Calculated properties

According to r2SCAN+rVV10, MoNSn [P-1] has a formation energy of -0.3 eV per atom.
At the r2SCAN+U level, AlFe3Ni2O8 [Imma] shows a formation energy of -1.9 eV per atom.
At the B3LYP level, GeO4W [Pnna] shows a volume of 14 Å3/atom.
At the r2SCAN+rVV10 level, As5RuSi2Sn [Pca2_1] shows a formation energy of -0.1 eV per atom.
At the DFT (r2SCAN) level, Hf3Si5 [P-62m] shows a volume of 16 Å3/atom.
At the r2SCAN+rVV10 level, Ge2Te [P-3m1] shows a D_calc of 5.74 g cm⁻³, an energy above the lowest-energy combination of other phases of 89 meV per atom, a cohesive energy per atom of 3.50 eV per atom and a total DOS at the Fermi energy of 0.10 per eV per atom.
According to DFT (r2SCAN), AlC2Mn3 [P6_3/mmc] has a volume of 10 Å3/atom.
According to DFT (r2SCAN), La3Ta2Zr5 [P2_1/m] (remark: the magnetic order is undecided) has a net spin moment of 0.0 Bohr magnetons per atom.
According to DFT (r2SCAN), Cm2AgAl [Fm-3m] has a maximum local magnetic moment of 7.05 μB, a magnetization of 1.76 T, a spin polarization ratio at the Fermi energy (absolute value) of 11 % and a FM stabilisation energy against the most favourable competing order of 5.1 meV per magnetic atom.
At the AFQMC on cohesion (with the RPA's size correction) level, MgN2OSc2 [P2_1/m] shows an atomisation energy per atom calculated with AFQMC of 5.98 eV per atom and a fraction of the cohesive energy due to electron correlation of 37 %.
At the r2SCAN+rVV10 level, NaCl-type GeTh shows a modulus of elasticity in shear of 49 GPa and an E of 125 GPa.
At the hybrid DFT (HSE06) level, O6P2Sr [P2_1] shows a theoretical lowest direct bandgap of 7.78 eV.
According to DFT (r2SCAN), a (012)-oriented surface of perovskite CaMnO3 [Pnma] has a γ_surf of 1.6 J m⁻².
At the r2SCAN+U level, Li6MnMo4Ni2O16Sc2V [P222] shows a D_calc of 5.20 g cm⁻³ and an energy above the lowest-energy combination of other phases of 88 meV per atom.
According to r2SCAN+U, CoCrH2O4 [R-3m] has a volume of 8 Å3/atom.
At the r2SCAN+U level, AlO3V [C2/c] shows a D_calc of 4.04 g cm⁻³ and an energy above the lowest-energy combination of other phases of 22 meV per atom.